Relaxed structures from a DFT study of cyclo[CCCCHCH] adsorbed on Ru(10-15) precovered with 8.9 O per nm²

They can include metastable forms and reference structures, such as a clean host or a free molecule. Learned potentials proposed many of the starting structures, and made any amorphous part.

A slab (C5H2O12Ru80), relaxed in rev-vdW-DF2 with the first 40 atoms held:
99
Lattice="12.5651 0 0 -1.1695 10.7792 0 0 0 25" pbc="T T F"
Ru 6.883 0.747 6
Ru 6.591 3.442 6
Ru 6.299 6.136 6
Ru 6.006 8.831 6
Ru 0.308 0.034 6.134
Ru 0.016 2.728 6.134
Ru -0.276 5.423 6.134
Ru -0.569 8.118 6.134
Ru 4.544 1.856 6.803
Ru 4.252 4.551 6.803
Ru 3.96 7.246 6.803
Ru 3.667 9.941 6.803
Ru 10.535 1.143 6.937
Ru 10.242 3.838 6.937
Ru 9.95 6.533 6.937
Ru 9.657 9.227 6.937
Ru 2.498 0.271 7.607
Ru 2.205 2.966 7.607
Ru 1.913 5.661 7.607
Ru 1.621 8.355 7.607
Ru 8.196 2.252 7.741
Ru 7.903 4.947 7.741
Ru 7.611 7.642 7.741
Ru 7.318 10.337 7.741
Ru 0.159 1.381 8.411
Ru -0.134 4.075 8.411
Ru -0.426 6.77 8.411
Ru -0.718 9.465 8.411
Ru 6.149 0.667 8.544
Ru 5.857 3.362 8.544
Ru 5.564 6.057 8.544
Ru 5.272 8.752 8.544
Ru 10.385 2.49 9.214
Ru 10.092 5.185 9.214
Ru 9.8 7.88 9.214
Ru 9.508 10.574 9.214
Ru 3.81 1.777 9.348
Ru 3.518 4.471 9.348
Ru 3.225 7.166 9.348
Ru 2.933 9.861 9.348
Ru 8.351 0.917 9.998
Ru 8.058 3.603 9.992
Ru 7.763 6.29 9.995
Ru 7.48 8.987 10.002
Ru 1.75 0.188 10.082
Ru 1.483 2.903 10.119
Ru 1.201 5.585 10.147
Ru 0.884 8.258 10.101
Ru 5.972 2.015 10.81
Ru 5.678 4.712 10.816
Ru 5.378 7.395 10.821
Ru 5.08 10.103 10.818
Ru 11.687 3.988 10.924
Ru 11.389 6.676 10.924
Ru 11.96 1.294 10.956
Ru 11.109 9.391 10.98
Ru 3.97 0.453 11.583
Ru 3.639 3.145 11.594
Ru 3.378 5.797 11.607
Ru 3.119 8.498 11.611
Ru 9.699 2.414 11.831
Ru 9.422 5.11 11.828
Ru 9.115 7.813 11.824
Ru 8.763 10.495 11.797
Ru 1.608 1.547 12.306
Ru 1.409 4.228 12.344
Ru 1.036 6.911 12.409
Ru 0.741 9.633 12.398
Ru 7.462 0.825 12.535
Ru 7.249 3.522 12.474
Ru 6.93 6.204 12.502
Ru 6.63 8.899 12.489
O 9.281 1.001 13.205
O 9.057 3.708 13.242
Ru 11.666 5.354 13.183
O 8.748 6.405 13.227
O 8.414 9.109 13.214
Ru 11.968 2.612 13.259
Ru 11.329 8.105 13.286
O 2.04 8.359 13.27
Ru 11.159 10.75 13.334
C 3.003 0.434 13.406
Ru 5.305 1.902 13.371
Ru 5.046 4.644 13.367
Ru 4.796 7.298 13.381
Ru 4.45 10.129 13.364
C 1.697 0.198 14.142
O 0.397 4.085 14.059
O -0.024 6.836 14.15
C 4.077 0.469 14.378
O 11.498 1.362 14.501
O 4.542 8.738 14.644
O 10.721 9.249 14.576
O 4.998 3.232 14.68
O 4.888 5.969 14.745
C 2.093 0.157 15.531
C 3.463 0.322 15.671
H 1.379 0.013 16.341
H 3.998 0.322 16.62

A slab (C5H2O12Ru80), relaxed in rev-vdW-DF2 with the first 40 atoms held:
99
Lattice="12.5651 0 0 -1.1695 10.7792 0 0 0 25" pbc="T T F"
Ru 6.883 0.747 6
Ru 6.591 3.442 6
Ru 6.299 6.136 6
Ru 6.006 8.831 6
Ru 0.308 0.034 6.134
Ru 0.016 2.728 6.134
Ru -0.276 5.423 6.134
Ru -0.569 8.118 6.134
Ru 4.544 1.856 6.803
Ru 4.252 4.551 6.803
Ru 3.96 7.246 6.803
Ru 3.667 9.941 6.803
Ru 10.535 1.143 6.937
Ru 10.242 3.838 6.937
Ru 9.95 6.533 6.937
Ru 9.657 9.227 6.937
Ru 2.498 0.271 7.607
Ru 2.205 2.966 7.607
Ru 1.913 5.661 7.607
Ru 1.621 8.355 7.607
Ru 8.196 2.252 7.741
Ru 7.903 4.947 7.741
Ru 7.611 7.642 7.741
Ru 7.318 10.337 7.741
Ru 0.159 1.381 8.411
Ru -0.134 4.075 8.411
Ru -0.426 6.77 8.411
Ru -0.718 9.465 8.411
Ru 6.149 0.667 8.544
Ru 5.857 3.362 8.544
Ru 5.564 6.057 8.544
Ru 5.272 8.752 8.544
Ru 10.385 2.49 9.214
Ru 10.092 5.185 9.214
Ru 9.8 7.88 9.214
Ru 9.508 10.574 9.214
Ru 3.81 1.777 9.348
Ru 3.518 4.471 9.348
Ru 3.225 7.166 9.348
Ru 2.933 9.861 9.348
Ru 8.356 0.91 10.041
Ru 8.087 3.615 10.015
Ru 7.752 6.301 9.977
Ru 7.465 8.979 9.994
Ru 1.75 0.211 10.117
Ru 1.462 2.894 10.098
Ru 1.18 5.596 10.139
Ru 0.89 8.245 10.114
Ru 5.966 2.014 10.835
Ru 5.679 4.722 10.811
Ru 5.406 7.399 10.829
Ru 5.066 10.081 10.805
Ru 11.945 1.275 10.943
Ru 11.655 4.001 10.933
Ru 11.414 6.698 10.892
Ru 11.117 9.383 10.965
Ru 3.999 0.435 11.599
Ru 3.68 3.148 11.639
Ru 3.389 5.808 11.647
Ru 3.09 8.498 11.648
Ru 9.404 5.105 11.744
Ru 8.785 10.489 11.719
Ru 9.606 2.399 11.832
Ru 9.126 7.803 11.82
Ru 1.261 4.247 12.327
Ru 1.546 1.573 12.418
Ru 0.951 6.818 12.444
Ru 0.708 9.624 12.394
Ru 7.356 3.471 12.455
Ru 6.961 6.19 12.53
Ru 7.607 0.927 12.604
Ru 6.713 8.922 12.556
Ru 11.599 5.201 13.197
O 8.812 6.33 13.226
O 8.55 9.163 13.191
Ru 11.779 2.65 13.287
O 2.5 3.114 13.303
Ru 5.104 4.691 13.324
Ru 4.785 7.263 13.316
Ru 11.319 8.131 13.283
O 1.949 8.312 13.277
Ru 12.278 0.007 13.356
C 2.981 0.335 13.381
Ru 5.29 1.899 13.406
Ru 4.459 10.114 13.432
O 8.615 2.384 13.603
O 6.325 10.282 14.016
C 1.68 0.193 14.137
O -0.143 6.768 14.173
C 4.062 0.425 14.351
O 11.513 1.276 14.576
O 5.007 3.38 14.621
O 11.391 4.028 14.634
O 4.337 8.463 14.597
O 10.816 9.248 14.636
C 2.075 0.21 15.53
C 3.445 0.34 15.657
H 1.357 0.13 16.345
H 3.985 0.37 16.603

A slab (C5H2O12Ru80), relaxed in rev-vdW-DF2 with the first 40 atoms held:
99
Lattice="12.5651 0 0 -1.1695 10.7792 0 0 0 25" pbc="T T F"
Ru 6.883 0.747 6
Ru 6.591 3.442 6
Ru 6.299 6.136 6
Ru 6.006 8.831 6
Ru 0.308 0.034 6.134
Ru 0.016 2.728 6.134
Ru -0.276 5.423 6.134
Ru -0.569 8.118 6.134
Ru 4.544 1.856 6.803
Ru 4.252 4.551 6.803
Ru 3.96 7.246 6.803
Ru 3.667 9.941 6.803
Ru 10.535 1.143 6.937
Ru 10.242 3.838 6.937
Ru 9.95 6.533 6.937
Ru 9.657 9.227 6.937
Ru 2.498 0.271 7.607
Ru 2.205 2.966 7.607
Ru 1.913 5.661 7.607
Ru 1.621 8.355 7.607
Ru 8.196 2.252 7.741
Ru 7.903 4.947 7.741
Ru 7.611 7.642 7.741
Ru 7.318 10.337 7.741
Ru 0.159 1.381 8.411
Ru -0.134 4.075 8.411
Ru -0.426 6.77 8.411
Ru -0.718 9.465 8.411
Ru 6.149 0.667 8.544
Ru 5.857 3.362 8.544
Ru 5.564 6.057 8.544
Ru 5.272 8.752 8.544
Ru 10.385 2.49 9.214
Ru 10.092 5.185 9.214
Ru 9.8 7.88 9.214
Ru 9.508 10.574 9.214
Ru 3.81 1.777 9.348
Ru 3.518 4.471 9.348
Ru 3.225 7.166 9.348
Ru 2.933 9.861 9.348
Ru 8.319 0.918 10.016
Ru 8.036 3.583 10.001
Ru 7.752 6.28 10.043
Ru 7.446 8.991 10.012
Ru 1.777 0.189 10.145
Ru 1.493 2.888 10.145
Ru 1.204 5.579 10.136
Ru 0.903 8.281 10.14
Ru 5.685 4.704 10.787
Ru 5.433 7.401 10.834
Ru 5.111 10.114 10.814
Ru 6.011 2.025 10.852
Ru 11.695 3.981 10.932
Ru 11.084 9.384 10.946
Ru 11.989 1.281 10.951
Ru 11.377 6.693 10.951
Ru 3.92 0.411 11.601
Ru 3.637 3.141 11.601
Ru 3.35 5.805 11.601
Ru 3.033 8.526 11.607
Ru 9.098 7.72 11.736
Ru 9.688 2.413 11.834
Ru 9.4 5.117 11.762
Ru 8.789 10.517 11.8
Ru 1.743 1.551 12.361
Ru 1.439 4.246 12.368
Ru 1.12 6.93 12.351
Ru 0.841 9.628 12.378
Ru 7.509 0.867 12.584
Ru 7.242 3.546 12.559
Ru 7.026 6.337 12.6
Ru 6.651 8.901 12.606
Ru 11.965 2.657 13.15
O 9.124 3.777 13.223
Ru 11.654 5.341 13.151
O 9.371 1.047 13.254
Ru 11.331 8.029 13.276
C 8.669 8.983 13.293
Ru 11.049 10.706 13.268
Ru 5.147 1.94 13.367
Ru 4.864 4.644 13.407
Ru 4.524 7.322 13.363
Ru 4.227 10.015 13.418
C 8.163 7.627 13.778
O 0.677 1.415 14.031
O 6.766 4.899 13.958
O 6.106 10.242 13.992
O 0.385 4.128 14.052
O 0.102 6.8 14.051
C 9.789 9.367 14.133
O -0.112 9.502 14.107
O 4.769 0.575 14.643
O 4.204 5.954 14.646
O 3.894 8.582 14.65
O 4.555 3.208 14.651
C 8.924 7.37 14.97
C 9.928 8.348 15.159
H 8.761 6.5 15.609
H 10.606 8.397 16.011

A slab (C5H2O12Ru80), relaxed in rev-vdW-DF2 with the first 40 atoms held:
99
Lattice="12.5651 0 0 -1.1695 10.7792 0 0 0 25" pbc="T T F"
Ru 6.883 0.747 6
Ru 6.591 3.442 6
Ru 6.299 6.136 6
Ru 6.006 8.831 6
Ru 0.308 0.034 6.134
Ru 0.016 2.728 6.134
Ru -0.276 5.423 6.134
Ru -0.569 8.118 6.134
Ru 4.544 1.856 6.803
Ru 4.252 4.551 6.803
Ru 3.96 7.246 6.803
Ru 3.667 9.941 6.803
Ru 10.535 1.143 6.937
Ru 10.242 3.838 6.937
Ru 9.95 6.533 6.937
Ru 9.657 9.227 6.937
Ru 2.498 0.271 7.607
Ru 2.205 2.966 7.607
Ru 1.913 5.661 7.607
Ru 1.621 8.355 7.607
Ru 8.196 2.252 7.741
Ru 7.903 4.947 7.741
Ru 7.611 7.642 7.741
Ru 7.318 10.337 7.741
Ru 0.159 1.381 8.411
Ru -0.134 4.075 8.411
Ru -0.426 6.77 8.411
Ru -0.718 9.465 8.411
Ru 6.149 0.667 8.544
Ru 5.857 3.362 8.544
Ru 5.564 6.057 8.544
Ru 5.272 8.752 8.544
Ru 10.385 2.49 9.214
Ru 10.092 5.185 9.214
Ru 9.8 7.88 9.214
Ru 9.508 10.574 9.214
Ru 3.81 1.777 9.348
Ru 3.518 4.471 9.348
Ru 3.225 7.166 9.348
Ru 2.933 9.861 9.348
Ru 8.331 0.916 9.99
Ru 8.059 3.603 9.995
Ru 7.752 6.282 9.986
Ru 7.479 8.986 10.011
Ru 1.755 0.204 10.105
Ru 0.876 8.265 10.104
Ru 1.49 2.879 10.152
Ru 1.195 5.593 10.151
Ru 5.971 2.005 10.819
Ru 5.671 4.709 10.82
Ru 5.379 7.393 10.795
Ru 5.076 10.106 10.805
Ru 11.977 1.3 10.918
Ru 11.688 3.994 10.919
Ru 11.394 6.689 10.918
Ru 11.099 9.383 10.969
Ru 3.994 0.455 11.635
Ru 3.653 3.149 11.608
Ru 3.359 5.797 11.613
Ru 3.125 8.5 11.617
Ru 9.699 2.429 11.821
Ru 9.406 5.102 11.824
Ru 9.082 7.809 11.809
Ru 8.792 10.482 11.805
Ru 1.632 1.546 12.424
Ru 1.38 4.239 12.368
Ru 1.044 6.921 12.417
Ru 0.715 9.628 12.384
Ru 7.52 0.806 12.502
Ru 7.226 3.514 12.497
Ru 6.929 6.214 12.497
Ru 6.616 8.895 12.522
O 9.349 1.02 13.212
Ru 11.963 2.694 13.166
O 9.04 3.71 13.248
Ru 11.677 5.326 13.167
O 8.759 6.395 13.222
Ru 11.303 8.118 13.216
Ru 11.026 10.67 13.211
O 2.907 0.327 13.303
O 2.021 8.392 13.276
Ru 5.386 1.977 13.384
Ru 5.047 4.639 13.379
Ru 4.762 7.289 13.374
C 8.832 9.133 13.393
Ru 4.499 10.034 13.383
O 0.525 1.355 14.136
O 0.421 4.137 14.124
O -0.076 6.878 14.134
C 7.635 8.998 14.192
C 9.974 9.267 14.319
O 5.52 0.611 14.725
O 5.121 3.292 14.74
O 4.785 5.961 14.744
O 4.431 8.649 14.697
C 8.003 9.049 15.552
C 9.398 9.209 15.638
H 7.318 8.977 16.396
H 9.965 9.279 16.567

A slab (C5H2O12Ru80), relaxed in rev-vdW-DF2 with the first 40 atoms held:
99
Lattice="12.5651 0 0 -1.1695 10.7792 0 0 0 25" pbc="T T F"
Ru 6.883 0.747 6
Ru 6.591 3.442 6
Ru 6.299 6.136 6
Ru 6.006 8.831 6
Ru 0.308 0.034 6.134
Ru 0.016 2.728 6.134
Ru -0.276 5.423 6.134
Ru -0.569 8.118 6.134
Ru 4.544 1.856 6.803
Ru 4.252 4.551 6.803
Ru 3.96 7.246 6.803
Ru 3.667 9.941 6.803
Ru 10.535 1.143 6.937
Ru 10.242 3.838 6.937
Ru 9.95 6.533 6.937
Ru 9.657 9.227 6.937
Ru 2.498 0.271 7.607
Ru 2.205 2.966 7.607
Ru 1.913 5.661 7.607
Ru 1.621 8.355 7.607
Ru 8.196 2.252 7.741
Ru 7.903 4.947 7.741
Ru 7.611 7.642 7.741
Ru 7.318 10.337 7.741
Ru 0.159 1.381 8.411
Ru -0.134 4.075 8.411
Ru -0.426 6.77 8.411
Ru -0.718 9.465 8.411
Ru 6.149 0.667 8.544
Ru 5.857 3.362 8.544
Ru 5.564 6.057 8.544
Ru 5.272 8.752 8.544
Ru 10.385 2.49 9.214
Ru 10.092 5.185 9.214
Ru 9.8 7.88 9.214
Ru 9.508 10.574 9.214
Ru 3.81 1.777 9.348
Ru 3.518 4.471 9.348
Ru 3.225 7.166 9.348
Ru 2.933 9.861 9.348
Ru 8.363 0.903 10.018
Ru 8.082 3.613 10.013
Ru 7.744 6.307 9.99
Ru 7.476 8.991 9.991
Ru 1.741 0.196 10.1
Ru 1.456 2.891 10.098
Ru 1.16 5.583 10.121
Ru 0.905 8.255 10.136
Ru 5.967 2.011 10.805
Ru 5.671 4.713 10.82
Ru 5.388 7.388 10.841
Ru 5.082 10.092 10.808
Ru 11.409 6.682 10.919
Ru 11.103 9.386 10.932
Ru 11.951 1.282 10.966
Ru 11.644 4.006 10.982
Ru 3.987 0.411 11.587
Ru 3.694 3.132 11.64
Ru 3.074 8.509 11.582
Ru 9.387 5.102 11.729
Ru 3.414 5.832 11.661
Ru 8.761 10.494 11.734
Ru 9.592 2.382 11.816
Ru 9.124 7.828 11.817
Ru 0.742 9.591 12.317
Ru 1.568 1.537 12.407
Ru 1.246 4.194 12.394
Ru 0.996 6.949 12.4
Ru 7.548 0.895 12.536
Ru 7.343 3.462 12.456
Ru 6.971 6.176 12.506
Ru 6.674 8.933 12.48
O 8.813 6.35 13.195
Ru 11.359 8.148 13.195
O 8.455 9.194 13.223
Ru 11.781 2.522 13.282
O 2.544 3.018 13.297
Ru 11.523 5.173 13.32
O 2.258 5.711 13.294
C 3.012 0.208 13.394
Ru 5.316 1.869 13.379
Ru 5.155 4.626 13.392
Ru 4.838 7.356 13.389
Ru 4.458 10.097 13.363
Ru 11.164 10.711 13.396
O 8.562 2.301 13.584
C 1.705 0.181 14.146
O -0.146 6.684 14.083
C 4.082 0.429 14.356
O 10.805 3.9 14.378
O 11.572 1.238 14.622
O 5.062 3.205 14.682
O 5.084 6.008 14.715
O 4.466 8.733 14.67
O 10.933 9.174 14.669
C 2.087 0.317 15.532
C 3.459 0.46 15.655
H 1.362 0.31 16.345
H 3.991 0.598 16.596

A slab (O12Ru80), relaxed in rev-vdW-DF2 with the first 40 atoms held:
92
Lattice="12.5651 0 0 -1.1695 10.7792 0 0 0 25" pbc="T T F"
Ru 6.883 0.747 6
Ru 6.591 3.442 6
Ru 6.299 6.136 6
Ru 6.006 8.831 6
Ru 0.308 0.034 6.134
Ru 0.016 2.728 6.134
Ru -0.276 5.423 6.134
Ru -0.569 8.118 6.134
Ru 4.544 1.856 6.803
Ru 4.252 4.551 6.803
Ru 3.96 7.246 6.803
Ru 3.667 9.941 6.803
Ru 10.535 1.143 6.937
Ru 10.242 3.838 6.937
Ru 9.95 6.533 6.937
Ru 9.657 9.227 6.937
Ru 2.498 0.271 7.607
Ru 2.205 2.966 7.607
Ru 1.913 5.661 7.607
Ru 1.621 8.355 7.607
Ru 8.196 2.252 7.741
Ru 7.903 4.947 7.741
Ru 7.611 7.642 7.741
Ru 7.318 10.337 7.741
Ru 0.159 1.381 8.411
Ru -0.134 4.075 8.411
Ru -0.426 6.77 8.411
Ru -0.718 9.465 8.411
Ru 6.149 0.667 8.544
Ru 5.857 3.362 8.544
Ru 5.564 6.057 8.544
Ru 5.272 8.752 8.544
Ru 10.385 2.49 9.214
Ru 10.092 5.185 9.214
Ru 9.8 7.88 9.214
Ru 9.508 10.574 9.214
Ru 3.81 1.777 9.348
Ru 3.518 4.471 9.348
Ru 3.225 7.166 9.348
Ru 2.933 9.861 9.348
Ru 8.335 0.918 9.985
Ru 8.054 3.604 9.992
Ru 7.758 6.282 9.981
Ru 7.496 8.99 10.029
Ru 1.755 0.199 10.103
Ru 0.879 8.266 10.104
Ru 1.491 2.878 10.153
Ru 1.195 5.596 10.153
Ru 5.973 2 10.817
Ru 5.677 4.714 10.812
Ru 5.39 7.401 10.806
Ru 5.09 10.099 10.823
Ru 11.973 1.308 10.92
Ru 11.684 3.993 10.915
Ru 11.392 6.679 10.919
Ru 11.079 9.382 10.944
Ru 4 0.452 11.631
Ru 3.649 3.146 11.618
Ru 3.36 5.796 11.616
Ru 3.127 8.499 11.633
Ru 8.781 10.444 11.745
Ru 9.7 2.428 11.827
Ru 9.406 5.106 11.832
Ru 9.058 7.843 11.752
Ru 1.605 1.539 12.42
Ru 1.383 4.241 12.368
Ru 1.019 6.926 12.422
Ru 0.69 9.618 12.385
Ru 7.542 0.795 12.501
Ru 7.239 3.515 12.487
Ru 6.951 6.229 12.486
Ru 6.672 8.899 12.458
O 9.392 0.927 13.2
Ru 11.951 2.702 13.156
Ru 11.668 5.316 13.157
O 8.78 6.499 13.215
Ru 11.247 8.133 13.156
Ru 10.976 10.636 13.156
O 2.883 0.318 13.279
O 9.035 3.711 13.265
O 2.007 8.393 13.28
Ru 5.392 1.985 13.376
Ru 5.06 4.636 13.37
Ru 4.805 7.287 13.368
Ru 4.541 10.039 13.379
O 0.468 1.31 14.108
O 0.422 4.136 14.122
O -0.14 6.906 14.112
O 5.505 0.612 14.71
O 5.112 3.291 14.735
O 4.821 5.96 14.735
O 4.631 8.664 14.694
